Calculated properties

triclinic Pb5SnS4Se2 (space group No. 1), Va_Pb^{0} (site 4 of 5), supercell size: 36 atoms, reference: pure elements / DFT (LDA) (remark: doubtful: it includes the strain energy of another functional's geometry) / formation energy 1.93 eV
(11-20) 2H-copper aluminum dioxide surface (space group No. 194), slab thickness = 7.2 Å / optB88-vdW / computed band gap 1.61 eV
Hf2ZrS6 (space group C2/m), sheet, 1 layer / DFT (LDA) / electron affinity 5.54 eV
NaLiCO3 (space group C2/m) / DFT (PBE) / highest zone-centre vibration of the computed cell 1423 cm⁻¹
orthorhombic WSiC2 (space group No. 31) / MACE-MPA-0 (machine-learned potential) / lowest optical phonon at the zone centre (negative if imaginary) 94.32 cm⁻¹
orthorhombic ZrTiSi2 (space group No. 31) / PW91 / density of states within about 0.2 eV of the Fermi level 0.299 states/eV per atom
anti-Ruddlesden–Popper Ca4As2O (space group I4/mmm), (100) surface, 9.0 Å film / WC / electron affinity 1.50 eV
monoclinic HfTaSe3Te (space group No. 6), Y_Hf (next to 6 Se), x_Y = 25% / optB86b-vdW (remark: doubtful) / density of states within about 0.4 eV of the Fermi level 0.373 states/eV per atom